Computed values

H interstitial in amorphous Ga-Zn-O (Ga:Zn = 1:1) (162-atom sample no. 4) was studied in r2SCAN (remark: a learned potential made the glass; the activation energy is too high, to judge by measurements), where its percolation barrier for migration, referenced to the deepest site, charge +1 equals 1.11 eV.